With binary-encounter-Bethe (BEB) theory on Hartree-Fock orbitals with an ωB97M-V threshold, we obtain for gaseous AlMe2(NC4H8) (name: dimethyl(pyrrolidino)aluminium) (remark: not checked against measurements) a Maxwellian-averaged ionization rate coefficient at an electron temperature of 2 eV of 6.1e-16 m³/s, a Maxwellian-averaged ionization rate coefficient at an electron temperature of 3 eV of 4.4e-15 m³/s, a Maxwellian-averaged ionization rate coefficient at an electron temperature of 5 eV of 2.8e-14 m³/s and a Maxwellian-averaged ionization rate coefficient at an electron temperature of 10 eV of 1.5e-13 m³/s.

Calculations on F on O's site next to Y on Hf's site in monoclinic HfO2 (P21/c) (charge -1, spin 1/2, on the O site with 3 Hf at a mean 2.08 Å, about C1 symmetry, nucleus: F with 2 Hf at 2.16 to 2.22 Å, 1 Y at 2.24 Å and 1 O at 2.47 Å, part of the defect, 2.16 Å from the atom with the most spin) with DFT-HSE06 (remark: in a test radical the isotropic part was over 25% off the all-electron value) yield a ¹⁹F isotropic hyperfine interaction A_iso of 12.5 MHz and a ¹⁹F axial hyperfine parameter (A∥ − a_iso)/2 of 6.06 MHz.

Calculations on an O atom (bonded to 1 Ga and 3 Zn; 2.68 Å from the defect) at interstitial H (charge -1; as H on metal; nearest metals Zn at 1.7 Å, Ga at 1.8 Å, Zn at 2.2 Å, Zn at 3.0 Å and Zn at 3.1 Å) in amorphous Ga-Zn oxide (Ga:Zn = 1:5) with LAK on r2SCAN geometries (remark: such values missed their lab check; a learned potential made the glass; usually not the lowest form at this charge) yield a nuclear quadrupole coupling constant C_Q of ¹⁷O of 2.50 MHz.

With RPBE on r2SCAN+rVV10 geometries, we obtain for free-standing monolayer 1H-MoS2 with one Re_Mo substitutional defect and one adsorbed Cs atom (remark: the same calculation in r2SCAN+rVV10 missed its lab check) an Eb at the lowest-energy site, relative to the free atom (positive = bound) of 1.40 eV, a transition-state energy relative to the isolated atom, for passage through the sheet of 12.23 eV, an energy of the most strongly bound site measured from the adatom state on the pristine sheet of -0.02 eV and an energy difference between the penetration transition state and an adatom on the pristine sheet, positive if the transition state is higher of 13.61 eV.

Calculations on atomic iodine adsorbed on the Ir(111) surface with 3.1 preadsorbed acetylacetonate ligands per nm² (1.61 nm² cell, acac: acetylacetonate) with optB88-vdW//rev-vdW-DF2 (remark: the same calculation in rev-vdW-DF2 missed its lab check on clean surfaces; the layer has a lower arrangement that the search missed; the search may have missed a lower arrangement of the layer) yield a ΔE_ads (negative for stable adsorption) of -2.45 eV.

With DD-RSH-CAM, we obtain for a Zn_i center in boron nitride (No. 216) (remark: a lower state may be missing; the guest may have taken a host atom's site; not converged with the cell's size; this method missed its lab check) a transition level (2+/0) above Ev of 3.08 eV, a transition level (2+/0) below Ec of 3.46 eV, a transition level (0/2-) above Ev of 5.51 eV and a transition level (0/2-) below Ec of 1.03 eV.

With LAK on r2SCAN geometries, we obtain for an O atom (bonded to 1 In and 3 Zn; 2.55 Å from the defect) at interstitial H (charge -1; as a hydroxyl; nearest metals Zn at 2.1 Å, Zn at 2.3 Å, Zn at 2.4 Å, In at 2.5 Å and In at 2.7 Å) in a-InGaZnO (In:Ga:Zn = 2:1:3) (remark: such values missed their lab check; a learned potential made the glass; the structure isn't a minimum in HSE06; metals trap two of the electrons, and in HSE06 such forms are almost never as stable as charge +1; includes a lasting rearrangement of the glass; the sign means little, as η is near 1) a nuclear quadrupole coupling constant C_Q of ¹⁷O of -3.26 MHz.

With HSE06 ΔSCF on r2SCAN geometries, we obtain for V_In-P_In in indium phosphide (charge -1, atom: In with 4 P at 2.52 to 2.60 Å, 4.0 Å from the defect) (remark: such values missed their lab check, which had only other elements; one k-point can split like atoms by about 0.3 eV) an In 3d core-level binding energy shift from the defect-free crystal of -0.56 eV.

Calculations on O_i-Be_Si in 4H-silicon carbide (4H polytype, charge -1, Cs symmetry, local vibrational mode: the 3rd highest of 4, in a phonon gap) with HSE06 at r2SCAN's lattice (remark: its lab check passed, but had no case like this) yield a vibrational frequency in the harmonic approximation of 715 1/cm.

With LAK on r2SCAN geometries, we obtain for a Ga atom (neighbours O at 1.82, 1.82, 1.88 and 1.89 Å; nearest metal Ga at 2.93 Å; 3.99 Å from the defect) at an O vacancy holding one H (charge 0; as H on metal; the missing O was bonded to 1 In, 1 Ga and 1 Zn; nearest metals In at 2.1 Å, Zn at 2.1 Å, Ga at 3.0 Å, Ga at 3.5 Å and Zn at 3.7 Å) in InGaZnO4 (amorphous, low density, 4.75 g/cm³) (remark: not checked against measurements; a learned potential made the glass; the isotropic part lacks core polarization; this form is never the stable one in HSE06) an isotropic hyperfine coupling a_iso of gallium-69 of 24.6 MHz, a principal ⁶⁹Ga hyperfine coupling constant of smallest magnitude of 23.1 MHz, an intermediate-magnitude ⁶⁹Ga A-tensor principal component of 23.4 MHz and a largest-magnitude ⁶⁹Ga A-tensor principal component of 27.2 MHz.

Calculations on an adlayer of atomic O on Al/Cu-terminated θ-CuAl2(101) (1.41 nm² cell) with RPBE//rev-vdW-DF2 (remark: not checked against measurements; the surface itself rearranges; lies above a mixture of thinner and denser layers in rev-vdW-DF2) yield a mean formation energy per adsorbate at 6.4 per nm², against O2(g) of -3.51 eV, a mean formation energy per adsorbate at 8.5 per nm², against O2(g) of -3.67 eV and a mean formation energy per adsorbate at 10.7 per nm², against O2(g) of -3.72 eV.

With ωB97M-V//r2SCAN+rVV10, we obtain for the reaction Zr(CH3COO)* + 3 F* → ZrF3(CH3COO)(g) at the added Zr atom (originally bonded to 6 F) on β-ZrF4(100) carrying one extra ZrF4 formula unit (1.54 nm² cell) (remark: not checked against measurements) an energy to desorb the etch product of 2.81 eV.

Calculations on the reaction Nb-O + H2S → Nb-SH + H-O of one molecule with one Nb-O bond in Nb2O5 with an amorphous structure (at one 2.01 Å bond picked for a low transition state, with the attacked Nb bonded to 5 O, and the leaving O to 2 Nb at an angle of 151° to the bond, before the molecule comes) with r2SCAN+rVV10 (remark: a learned potential made the glass) yield a Bader atomic charge Q of the attacked niobium centre of 2.83 e and a Bader charge of the leaving oxygen of -1.09 e.

With DFT-HSE06, we obtain for an O vacancy with added N near the interface of orthorhombic Hf0.5Zr0.5O2(100) on amorphous Al2O3 (0.7 Å into the amorphous Al2O3 from interface 1) (remark: one site in one model; a lower structure may be missing; the passivant doesn't stay bonded at the defect; not checked against measurements) a binding energy (positive if bound) relative to a free N atom (Fermi level at the VBM of orthorhombic Hf0.5Zr0.5O2) of 5.99 eV.

Calculations on the TiBr3–Br bond-breaking step TiBr4* → TiBr3* + Br* on Al-terminated Al3Ti(110) with 5.7 C2H5 nm⁻² preadsorbed (1.4 nm² cell) with RPBE//rev-vdW-DF2 (remark: the barrier may be too high, as the path starts above the reactants' lowest state; the program warned about an electronic state; the layer rearranges into a higher form than its reference, and a lower one may exist; only an estimate, as no saddle converged; the reactant is unbound in this method, so this means little) yield an ETS − EIS, with the adsorbed reactant as initial state of 1.81 eV.

With ωB97M-V//ωB97X-D3(BJ), we obtain for the gas-phase oxidative addition CuCp + HCl → CuHCpCl (remark: this method missed its lab check on transition metals' reaction enthalpies; a species has a lower, rearranged form; the path may end in a higher isomer of the product; a species is a high-lying triplet, not what would really form) a ΔH_rxn at 298 K of 92.2 kJ/mol, a ΔrG(100 °C, 1 bar) of 127.0 kJ/mol, a ΔrG(200 °C, 1 bar) of 137.2 kJ/mol, a ΔrG(300 °C, 1 bar) of 147.3 kJ/mol and a ΔrG(400 °C, 1 bar) of 157.4 kJ/mol.

Calculations on an O atom (bonded to H and C, and to Ti of the surface) of intact adsorbed EtOH on hydroxylated anatase TiO2 (001) facet with 4.7 singly coordinated OH groups per nm² (coverage 0.78 per nm²) with r2SCAN+rVV10 (remark: the real surface's full reconstruction is left out) yield a bond distance R(O–H) of 0.96 Å, a bond distance R(O–C) of 1.45 Å, a length of the O-Ti bond to the substrate of 2.16 Å and a z − z(top heavy atom of the adsorbate-free surface) of 0.6 Å.

With DFT-HSE06, we obtain for Al_Si-Al_Si in hafnon (hafnium silicate) (charge -1, spin 1/2, about Cs symmetry, nucleus: O with 1 Si at 1.63 Å and 2 Hf at 2.11 to 2.30 Å, 2.79 Å from the atom with the most spin, mean of 2 alike) (remark: this charge is never the stable one) an isotropic hyperfine interaction with the oxygen-17 nucleus of -4.74 MHz, an anisotropic part b of the ¹⁷O hyperfine interaction (A∥ = a_iso + 2b) of -5.23 MHz, a ¹⁷O quadrupole coupling constant of 2.91 MHz, an asymmetry parameter of the electric-field-gradient (EFG) tensor of 0.89, a N↑ − N↓ in the atom's Voronoi cell of 0.027 electrons and a net s-electron spin within the atom's projector augmented-wave sphere of 0.001 electrons.

With LC-ωPBE-D3(BJ)/SMD//B3LYP-D4, we obtain for the aqueous cleavage of the Mo-N bond of MoO2(OH)-NHMoO2OH (a cluster model of the oxidised surface of a nitride of Mo) by HF2⁻ (3 further explicit waters, etchant at 1 mol/L, a path on which the metal first binds the new group) (remark: this method missed its lab check; includes the metal's uptake of water; the metal may hold too few waters; forms with a further bridge, which can be much lower, were left out) a ΔGRC relative to isolated reactants (T = 25 °C) of -36.7 kJ/mol, a G(TS1) − G(separated reactants) for Mo–F formation at 25 °C of -11.9 kJ/mol, a ΔG of the intermediate vs. separated reactants (bond intact, new ligand other than H2O on the metal, 25 °C) of -30.8 kJ/mol, a free energy of the second transition state (Mo–N bond breaking) relative to the isolated reactants at 25 °C of -28.2 kJ/mol and a product-complex free energy at 25 °C, referenced to the free reactants of -103.8 kJ/mol.

Calculations on a Hf_Mo center in molybdenum mononitride (No. 62) (rich limits set by the pure elements or spontaneous vacancies, ignoring other compounds) with optB86b-vdW on r2SCAN geometries (remark: not checked against measurements; the perfect host can distort, which makes this less sure) yield a dissolution energy of Hf from bulk Hf (Mo-rich) of -2.03 eV and a dissolution energy of Hf from bulk Hf (N-rich) of -3.11 eV.

Calculations on the reaction C-C + HBr → C-Br + H-C of one molecule with one C-C bond in hydrogenated amorphous carbon (a-C:H, 36 at.% H, C96H54 cell) (at one 1.58 Å bond picked for a low transition state, with the attacked C bonded to 1 H and 2 C, and the leaving C to 4 C at angles of 91°, 113° and 133° to the bond, in the product) with r2SCAN+rVV10 (remark: the glass is a bond-switching model; the search may have missed a lower form) yield a Bader atomic charge Q of the attacked carbon centre of -0.28 e, a Bader charge of the leaving carbon of 0.01 e, a net Bader charge on the reacting molecule's Br of -0.16 e and a partial charge (Bader) on the transferred H of 0.00 e.

With r2SCAN ΔSCF on r2SCAN+rVV10 geometries, we obtain for an O atom (bonded to C and Si, and to Mo of the surface; one of 2 alike) of intact adsorbed Si(OEt)4 on Mo(110) with one threefold-site O atom per two top-layer Mo atoms (2×1 periodicity) (coverage 0.89 per nm²) (remark: not checked against measurements; at best metastable, as a reacted form is lower) a core-level O 1s binding-energy shift (relative to O bonded to C and Si in gaseous Si(OEt)4, after adding the adsorbate-free surface's work function) of 0.31 eV, an initial-state part of the O 1s shift (relative to O bonded to C and Si in gaseous Si(OEt)4, after adding the adsorbate-free surface's work function) of 2.62 eV and a final-state (screening) part of the O 1s shift (relative to O bonded to C and Si in gaseous Si(OEt)4, after adding the adsorbate-free surface's work function) of -2.31 eV.

Calculations on Hf on Al's site next to Si on Al's site in wurtzite AlN (P63mc) (in its lowest form at each charge) with DFT-r2SCAN (remark: not checked against measurements) yield a donor level (+/0) above Ev of 4.05 eV, a pressure coefficient of ε(+1/0) − EV of 15 meV/GPa and a pressure derivative of the (+1/0) level depth below the conduction-band minimum of 27 meV/GPa.

Calculations on the reaction Si-O + H2 → Si-H + H-O of one molecule with one Si-O bond in amorphous SiO_x network with stoichiometry x = 1.75 (represented by Si40O70) (at the bond with the lowest transition state found) with PBE0-D3(BJ) on r2SCAN+rVV10 geometries (remark: barely checked against measurements; the glass is a bond-switching model; probably about 0.2 eV too low, to judge by coupled cluster on molecules) yield an ETS − E(lowest state of the molecule beside the bond) of 1.86 eV.

With DFT-r2SCAN, we obtain for Hf on Ge's site next to P on Ge's site in α-quartz GeO2 (P3121) (charge +1) a Bader partial charge q on one oxygen atom lying 4.6 Å from the defect center of -1.25 e.

With DFT-r2SCAN, we obtain for O on As's site next to Si on Ga's site in zinc-blende GaAs (F-43m) (charge 0, Cs symmetry, atom: the defect's Si, with 1 O and 3 As as neighbours) a largest wavenumber from the one-atom partial Hessian (rest of the lattice frozen) of 566 1/cm, an Einstein wavenumber along the intermediate principal axis (all other atoms fixed) of 374 1/cm and a lowest vibrational wavenumber from the single-atom partial Hessian (all other atoms frozen) of 314 1/cm.

With PBEsol ΔSCF on HSE06 geometries, we obtain for an O atom (bonded to 1 Ga at 1.83 Å and 2 Hf at 2.16 to 2.25 Å; 3.1 Å from the defect's centre; 0.8 Å into the amorphous HfO2 from the interface) at In on Hf's site (charge -1; 0.6 Å into the amorphous HfO2 from the interface) in a stack of amorphous HfO2 on amorphous InGaZn4O7 (remark: atoms' shifts narrowly missed their lab check; one small model of the interface) a ΔEB(O 1s) referenced to the average line position inside the a-HfO2 layer without the defect of 0.05 eV, an initial-state term of the O 1s XPS chemical shift, measured from the mean peak position within the amorphous HfO2 layer of the model without the defect of 0.10 eV and a final-state term in ΔEB(O 1s), taking the interior mean of the defect-free amorphous HfO2 as zero of -0.05 eV.

With r2SCAN+rVV10, we obtain for Sb 3-mer on clean Si(100) reconstructed p(2×2) with buckled dimers (lowest heaped or upright form) a closest Sb···Sb contact within the cluster of 2.82 Å, a closest contact with a surface Si atom of 2.67 Å, a net spin magnetization of the cluster by Hirshfeld partitioning of 0.8 Bohr magnetons and a metal–support adhesion energy of the whole cluster, with the free cluster held in its adsorbed shape (positive if bound) of 5.53 eV.

With DFT-r2SCAN, we obtain for a Fe_i center in diamond (carbon) (charge +2) a radial distance R of the 3 nearest C atoms from Fe of 1.77 Å, a force constant k of the Fe–C stretch (3 nearest C atoms) of 22.3 eV/Å², a d(Fe–C) for the 4th nearest C atom of 1.78 Å, a spring constant along the line from iron to the 4th closest carbon atom of 19.0 eV/Å², a d(Fe–C) for the 5th–7th nearest C atoms of 1.90 Å and a bond-stretching force constant k between Fe and its 5th through 7th closest C atoms of 14.0 eV/Å².

With ωB97X-D3(BJ), we obtain for gaseous CoCp(CO)(CNMe)⁺ (doublet, cation of: carbonyl(cyclopentadienyl)(methyl isocyanide)cobalt) a Hirshfeld spin population of the CO ligand of 0.01 and a Hirshfeld spin population on the methyl isocyanide ligand of 0.01.

Calculations on the aqueous oxidation of the Si-H bond of Si-H at a corner of a ten-atom cage cut from silicon and capped with H, as on a (111) face (a cluster model of silicon) by H2O2 with HCl (3 further explicit waters, etchant at 1 mol/L, its parts already together, one-step oxidation) with LC-ωPBE-D3(BJ)/SMD//B3LYP-D4 (remark: this method missed its lab check) yield a ΔGRC relative to isolated reactants (T = 25 °C) of 28.9 kJ/mol, a ΔG‡ vs separated reactants (Si–O and H–O formation, Si–H and O–O cleavage, transfer of 2 H, 25 °C) of 159.6 kJ/mol and a product-complex free energy at 25 °C, referenced to the free reactants of -396.0 kJ/mol.

With harmonic transition-state theory on r2SCAN+rVV10//rev-vdW-DF2, we obtain for RuH2* → RuH* + H* on Al/Ru-terminated RuAl(110) (remark: the same calculation in rev-vdW-DF2 missed its lab check on barriers; the energy of spin polarization is rev-vdW-DF2's; the slab's lower magnetic state isn't used) a base-10 logarithm of the forward reaction rate constant in s⁻¹ at 200 °C of 11.0, a base-10 logarithm of the forward reaction rate constant in s⁻¹ at 300 °C of 11.3 and a base-10 logarithm of the forward reaction rate constant in s⁻¹ at 400 °C of 11.6.